Computed values

Compound	Case	Method	Remark	Cl-Ge ICOHP (avg.), added Cl attached to 1 Ge [eV]	avg. Cl-Ge bond order from ICOBI, added Cl on 1 Ge
(2×1)-reconstructed Ge(100) with one H on every dimer atom after H→Cl exchange of 3.1 per nm²	1.28 nm^2 surface supercell	r²SCAN+rVV10	from a provisional projection	-6.21	0.87